Simulation summary

r²SCAN + spin-orbit coupling + Boltzmann transport predicts that Lu2Ni2In (space group Cmmm) (with the a axis shorter than b) (remark: the same calculation in r2SCAN missed its lab check) has an electron mean free path at 295 K, as ρλ over the phonon-limited resistivity (along a) of 9.10 nm, an electron mean free path at 295 K, as ρλ over the phonon-limited resistivity (along b) of 8.37 nm, an electron mean free path at 295 K, as ρλ over the phonon-limited resistivity (along c) of 8.87 nm, a current-weighted electron mean free path at 295 K (along a) of 9.86 nm, a current-weighted electron mean free path at 295 K (along b) of 8.80 nm and a current-weighted electron mean free path at 295 K (along c) of 9.60 nm.